Computed values

We ran r2SCAN on Al3Sc (Pm-3m) (L12 structure, under a constant hydrostatic pressure of 4 GPa, in shear on (111) along [11-2], other stresses relaxed, stress and strain counted from the hydrostatic state) and found that its change in volume when sheared to 19.8% strain is 2.0 %, its change in volume when sheared to 21% strain is 2.2 %, its change in volume when sheared to 22.8% strain is 2.4 % and its change in volume when sheared to 24.5% strain is 2.6 %. We ran r2SCAN on lithium fluoride (Fm-3m) (shear plane (110), shear direction [1-10], remaining stresses zero) (remark: past the first instability in r2SCAN) and found that its change in volume when sheared to 14% strain is 2.8 %, its change in volume when sheared to 17.5% strain is 4.2 %, its change in volume when sheared to 21% strain is 6.0 %, its change in volume when sheared to 24.5% strain is 8.0 %, its change in volume when sheared to 28% strain is 10.1 % and its change in volume when sheared to 31.5% strain is 12.4 %. We ran r2SCAN on nickel monoaluminide (Pm-3m) (shear plane (110), shear direction [1-10], remaining stresses zero) and found that its change in volume when sheared to 42% strain is 2.5 % and its change in volume when sheared to 45.5% strain is 3.1 %. When niobium disilicide (P6222) (C40-type structure, fully relaxed shear deformation in the (0001)[-12-10] system) is calculated with r2SCAN, the change in volume when sheared to 1.4% strain is 0.0 %, the change in volume when sheared to 3.5% strain is 0.0 %, the change in volume when sheared to 7% strain is 0.1 %, the change in volume when sheared to 10.5% strain is 0.2 %, the change in volume when sheared to 14% strain is 0.4 % and the change in volume when sheared to 17.5% strain is 0.7 %.